Simulation summary

β-Si3N4 (0001) with surface densities of 6.0 nm⁻² for NH2 and 6.0 nm⁻² for NH, N atom (in C7H14HfN3; bonded to H, N and Hf; accepting an H bond from N) of the adsorbed product of the step N-Hf(C5H5)(NMe2)2* + N2H4 → N-Hf(C5H5)(NMe2)(NHNH2)* + HNMe2 (earlier: HfCp(NMe2)3 binds at N-H and loses NMe2 as HNMe2), surface coverage 0.67 nm⁻² by PBEsol ΔSCF on r2SCAN+rVV10 geometries (remark: its lab check passed, but had no case like this; the product may have lower forms) -> core-level N 1s binding energy (from the vacuum level of the adsorbate-free surface, calibrated to one measured line) 402.92 eV, core-level N 1s binding-energy shift (relative to the substrate's own line) 2.37 eV